Heusler VMn$_{2}$Al(1 1 0), film 6.1 angstroms in thickness
functional: PBEsol
remark: doubtful
surface energy: 2.76 J/m2

hcp Rh(0001) in P6$_{3}$/mmc, no. 194, film 4.4 angstroms in thickness
functional: MEAM (force field)
surface energy: 2.53 J/m2

SrFe$_{2}$As$_{2}$ (strontium iron arsenide) in I4/mmm, no. 139, (1 0 1) surface, film 3.8 angstroms in thickness
functional: LDA
remark: doubtful: it includes the strain energy of another functional's geometry
surface energy: 1.47 J/m2

intermetallic AuSn$_{2}$(1 1 1) in Fm-3m, no. 225, film 3.9 angstroms in thickness
functional: revPBE
remark: doubtful: it includes the strain energy of another functional's geometry
surface energy: 0.25 J/m2

VWSi$_{4}$ (vanadium tungsten silicide) in Cmmm, no. 65, (0 1 0) surface, film 3.9 angstroms in thickness
functional: r2SCAN
remark: doubtful: it includes the strain energy of another functional's geometry
surface energy: 2.42 J/m2

antifluorite Na$_{2}$O(1 1 1), film 16.0 angstroms in thickness
functional: LDA
remark: doubtful: it includes the strain energy of another functional's geometry
surface energy: 0.48 J/m2

Ga$_{3}$Al$_{2}$As$_{2}$Sb$_{3}$(0 1 0) in Cm, no. 8, film 8.4 angstroms in thickness
functional: LDA
remark: doubtful: it includes the strain energy of another functional's geometry
surface energy: 0.71 J/m2

In$_{2}$Ga$_{3}$P$_{5}$ (indium gallium phosphide) in Imm2, no. 44, (1 0 0) surface, film 8.0 angstroms in thickness
functional: PBE+D3(BJ)
remark: doubtful: it includes the strain energy of another functional's geometry
surface energy: 0.88 J/m2

Mg$_{5}$S$_{4}$Te(1 0 0) in I-4m2, no. 119, film 4.1 angstroms in thickness
functional: LDA
remark: doubtful: it includes the strain energy of another functional's geometry
surface energy: 0.57 J/m2

Sc2OSeTe in R3m, (11-20) surface, 5.5 Å film
functional: r2SCAN
remark: doubtful: it includes the strain energy of another functional's geometry
surface energy: 0.49 J/m2

Ga$_{3}$Al$_{3}$As$_{2}$PSb$_{3}$(10-10) in P31m, no. 157, film 12.5 angstroms in thickness
functional: PBEsol+D3
remark: doubtful: it includes the strain energy of another functional's geometry
surface energy: 0.68 J/m2

BCT-ZnO(1 1 0), film 17.6 angstroms in thickness
functional: PBEsol
surface energy: 1.02 J/m2